Simulation summary

Calculations on O at the Σ11 (113)[1-10] symmetric tilt grain boundary of fcc Ag (most favorable interstitial site, 1 solute per 0.70 nm² of boundary) with r²SCAN (remark: this method missed its lab check) yield a segregation energy with respect to the interstitial solute in bulk Ag (negative if bound) of -0.47 eV.